Formula & System & Method & Remark & Initial-state chemical shift of the O 1s binding energy from its mean in the defect-free film [eV] & O 1s binding energy shift in the initial-state approximation, relative to the same atom without the defect [eV] \\
\hline
InGaZnO$_4$ (amorphous) & O atom (bonded to 2 Ga and 1 Zn; 2.94 Å from the defect) at an O vacancy holding one H (charge +1; as H on metal; the missing O was bonded to 1 In and 3 Ga; nearest metals Ga at 2.0 Å, Ga at 2.3 Å, Ga at 2.4 Å, In at 2.5 Å and Ga at 3.7 Å) & r2SCAN meta-GGA & not checked against measurements; a learned potential made the glass; without the cell's charged background, about 0.2 eV higher per unit of positive charge; with the core hole its sign may differ & 0.01 & -0.01 \\